Calculated properties

H$_2$ adsorbate on the (101) surface of α-cristobalite SiO$_2$ bearing 2.4 Me3SiO– and 2.4 OH groups per nm² (molecular adsorption, coverage 0.61 nm⁻²) was studied in r²SCAN+rVV10 (remark: one of several forms of this termination), where its deformation energy of the surface equals 0.01 eV, its deformation energy of the adsorbate equals 0.00 eV, its interaction energy of the deformed adsorbate and surface equals -0.11 eV, its nonlocal dispersion term of the adsorption energy equals -0.05 eV, its zero-point energy change on adsorption equals 0.07 eV and its highest harmonic wavenumber of the adsorbate equals 4356 cm-1.
A Ga atom (bonded to 4 O; 2.68 Å from the defect) at an O vacancy (charge +2; the missing O was bonded to 2 In and 1 Ga; nearest metals In at 2.1 Å, In at 2.3 Å, Ga at 2.7 Å, Ga at 3.3 Å and Ga at 3.9 Å) in low-density a-InGaZnO$_4$ (ρ = 4.75 g/cm³) was studied in r2SCAN meta-GGA (remark: not checked against measurements; a learned potential made the glass; without the cell's charged background, about 0.2 eV higher per unit of positive charge; with the core hole its sign may differ), where its initial-state Ga 1s binding-energy shift (relative to its element's mean in the defect-free film) equals -0.04 eV and its initial-state Ga 1s binding-energy shift (relative to the same atom without the defect) equals 0.14 eV.
CH$_3$C(C)C(CH)CH$_3$* → CH$_3$C(C)CCH$_3$* + CH* on Ru(0001) was studied in harmonic transition-state theory on optB88-vdW//rev-vdW-DF2 (remark: the same calculation in rev-vdW-DF2 missed its lab check on barriers), where its log10 of the forward rate constant in s⁻¹ (200 °C) equals 4.8, its log10 of the forward rate constant in s⁻¹ (300 °C) equals 6.2, its log10 of the forward rate constant in s⁻¹ (400 °C) equals 7.3 and its log10 of the backward rate constant in s⁻¹ (300 °C, per site at unit coverages) equals 5.8.
the reaction Mo((CH3)3CN)2(N(CH3)2)2* → Mo((CH3)3CN)2(N(CH3)2)* + N(CH3)2* on Mo(110) precovered with 24.0 B per nm² (simulation cell of 1.75 nm² in the surface plane) was studied in r²SCAN+rVV10//rev-vdW-DF2 (remark: the same calculation in rev-vdW-DF2 missed its lab check on clean surfaces' barriers; the search may have missed a lower arrangement of the layer; it binds differently on the clean surface), where its energy of the transition state less that on the clean surface, both relative to the gas equals 0.94 eV.
a substrate-free HfO$_2$ film 8 cation layers thick, cut parallel to the ($\bar{1}$01) plane of the monoclinic P21/c crystal (with 1 adsorbed HF per face in a 35 Å² surface unit cell) was studied in HSE06 on r²SCAN+rVV10 geometries (remark: not checked against measurements; sensitive to the arrangement of H; the k-mesh can miss a band edge), where its electron affinity (from the bulk band edge, mean of both faces) equals 2.80 eV.
the gas-phase dissociation AlMe(OMe)2 → AlMe(OMe) + OCH3 was studied in B2GP-PLYP-D3(BJ)//ωB97X-D3(BJ) (remark: not checked against measurements), where its bond dissociation energy at 0 K equals 4.93 eV.
The band of the O-H stretch of hydrogen-bonded OH bonded to two Al and Hf (2 modes per cell) at the reacting site after the step O-H* + HfI4 → O-HfI3* + HI on hydroxylated α-Al$_2$O$_3$(0001) surface with 15.3 bridging OH groups per nm² (lateral cell size 1.4 nm²) was studied in DFT (PBEsol) (remark: such values missed their lab check in r2SCAN+rVV10; the product may have lower forms), where its harmonic wavenumber (intensity-weighted mean) equals 3152 cm-1.